First-principles data

crystal, space group, theory, result
rhombohedral ScBe4C2N, R3m, r2SCAN, net magnetization 0.00 μ_B/atom
orthorhombic Sc2SeS2, Fddd, r2SCAN+rVV10, compression modulus 62 GPa